Calculations on the aqueous conversion of [Co(OH)4(H2O)2]⁻ (octahedral, singlet) to [Co(OH)4(H2O)]⁻ (trigonal bipyramidal, quintet) (any H2O consumed or released counted as liquid water) with PBE0-D3(BJ)/SMD//B3LYP-D4 with no outer waters (remark: not checked against measurements) yield a standard free energy change ΔG° at 25 °C of -67.5 kJ/mol.